Simulation summary

According to CCSD(T)//ωB97X-D3(BJ), the gas-phase dissociative electron attachment e⁻ + TaMe2 → TaMe + CH3⁻ (remark: not checked against measurements; spin-contaminated) has a thermochemical threshold energy at 0 K of 2.91 eV. At the HSE level, an interstitial N2 molecule in amorphous In-Ga-Zn oxide (In:Ga:Zn = 2:1:3) (mean over sites beside voids, Fermi level at the conduction band minimum, against N2 gas) (remark: a learned potential made the glass; not checked against measurements; without dispersion) shows a formation energy (charge 0) of 1.81 eV. At the r2SCAN with semicore states level, an O atom (bonded to 3 In at 2.06 to 2.17 Å) in amorphous In2O3 (defect-free, quenched sample 4) (remark: such values missed their lab check; a learned potential made the glass) shows a quadrupole coupling C_Q of ¹⁷O of 3.66 MHz. At the optB88-vdW//rev-vdW-DF2 level, Ru(cyclo[CH2CHCHCHCHCH])(CO)3 adsorbed on Ru(0001) precovered with 10.1 O per nm² (slab cell with a surface area of 1.59 nm²) (remark: the same calculation in rev-vdW-DF2 missed its lab check on clean surfaces) shows a formation energy (against Ru(s), CH4(g), H2O(g) and H2(g)) of 10.66 eV.